DFT results

monoclinic hafnium oxide (space group P2_1/c, #14), Ru interstitial defect, net spin 2 μB at charge +4 and 1 μB at charge +3 by HSE06 (remark: an unsure charge correction) → mass-weighted displacement ΔQ between the charge states (+4/+3) 2.22 amu^½ Å, largest displacement of an atom between the charge states (+4/+3) 0.12 Å
beta-silicon nitride, substitutional Bi on the Si site, net spin 1 μB at charge 0 and 0 μB at charge -1, in a metastable form at charge 0 by HSE06 (remark: it has rearranged away from the named sites; one charge is never the lowest (negative U)) → mass-weighted displacement ΔQ between the charge states (0/-1) 1.14 amu^½ Å, largest displacement of an atom between the charge states (0/-1) 0.11 Å